First-principles data

Crystal	Symmetry	System	Theory	Remark	Result	expt.
Ca₂HgI₄	#166	2D form, 2 layers	rVV10	-	IP 6.18 eV	-
Na2LiCoH6	P-3m1	(11-20) surface, 10.0 Å film	rev-vdW-DF2	doubtful: it includes the strain energy of another functional's geometry	surface energy per unit area 0.48 J m-2	-
AgCuAsO4	I-4	Pt substituting for Ag, 1 in 4	PBEsol	doubtful: the moment doesn't fit the electron count, so bands are partly filled on this k-mesh	total magnetic moment per cell 1.452 μ_B; highest spin magnetic moment among all atomic sites 0.332 μ_B	-
(100) N₂VZr₂ surface	#12	9.0 Å film	r2SCAN	-	surface energy per unit area 2.59 J m-2	-
Al₆Co₂Cu₃Ni	#1	lithium-for-copper substitution (site 2 of 3), 1 in 9	HSE06	-	DOS within ~0.4 eV of EF 0.194 states/eV per atom; spin polarization near the Fermi level -10.13 %; highest spin magnetic moment among all atomic sites 1.432 μ_B	-
(001) K₂Pd₃Te₄ surface	#69	6.7 Å film	HSE06	-	calculated minimum direct band gap 1.529 eV	-
Mg₅Sb	#65	-	BEEF-vdW	doubtful: it includes the strain energy of another functional's geometry	heat of formation -0.08 eV/atom	-
WTi2VC4	R3m	(11-20) surface, 4.5 Å film	HSE12s	-	DOS within ~0.2 eV of EF 0.350 states/eV per atom	-
(112̄0) Cl₆CrNaTl₂ surface	#164	10.3 Å film	r2SCAN	-	surface energy per unit area 0.13 J m-2	-
ScAuZnIn	F-43m	Hg substituting for Zn, 1 in 8	r2SCAN	-	unit-cell edge length a 6.693 Å; ⟨d⟩ from the doped site to its 8 NNs 2.944 Å; ΔV_atom/V_atom 1.221 %	-
(010) Br₄HgTi₂ surface	#12	5.2 Å film	HISS	-	calculated E_gap 1.92 eV	-
V₃WZr₂	#166	-	vdW-DF-C09	-	DOS within ~0.4 eV of EF 1.378 states/eV per atom	-
KPO2H2	C2/c	Ge substituting for P, 1 in 4	r2SCAN	-	total magnetic moment per cell 1 μ_B; highest spin magnetic moment among all atomic sites 0.289 μ_B	-
(001) rock salt CTa surface	#225	4.4 Å film	PBEsol	-	surface energy per unit area 2.02 J m-2	CTa (phase not stated): mean surface energy = 1.29 J/m² (1373 K)
(010) Ti₄W surface	#11	9.1 Å film	r2SCAN	-	DOS within ~0.2 eV of EF 1.416 states/eV per atom	-
Ba2EuReO6	Fm-3m	-	r2SCAN	not the ground state	magnetic moment 0.80 μB/atom	-
La2Au4ZnGa3	C222	-	r2SCAN	-	DOS within ~0.4 eV of EF 0.527 states/eV per atom	-
Al₂InN₆Sc₃	#12	neutral aluminum-site vacancy, 36-atom cell	HSE06	-	calculated largest Eg near the Fermi energy 2.673 eV; calculated occupied-unoccupied gap 0.000 eV	-
CaZnO2	P3121	(10-10) surface, 11.0 Å film	PBEsol	-	surface energy per unit area 1.00 J m-2	-
CrGaTa₆	#200	-	PBEsol	-	mean atomic volume 16.6 Å³ per atom	-
Au8In	C2/m	(100) surface, 17.2 Å film	PET-MAD-S 1.6 (machine-learned potential)	-	surface energy per unit area 0.98 J m-2	-
(110) CuGeP₂ surface	#122	7.5 Å film	optB88-vdW	doubtful: it includes the strain energy of another functional's geometry	surface energy per unit area 1.00 J m-2	-
stannite CdCu₂SiTe₄	#121	rhodium-for-copper substitution, 1 in 8	r2SCAN	-	unit-cell edge length a 6.161 Å; c 11.83 Å; ⟨d⟩ from the doped site to its 4 NNs 2.584 Å; ΔV_atom/V_atom 0.247 %	-
Br₄Cl₄MgNa₄Zn	#71	-	PBEsol+D3(BJ)	doubtful: it includes the strain energy of another functional's geometry	formation energy referenced to the Cmmm phases of Na₂MgCl₂Br₂ and Na₂ZnCl₂Br₂ 0.629 meV/atom	-